{"formula": "hexagonal 4H-SiC with Al at a doping level of 10^16 cm⁻³ (growth conditions: 2200 °C, anion share 1)", "xc": "r2SCAN", "remark": "in holes, at the solubility limit", "log10 of the doping limit per cubic centimeter": 20.65}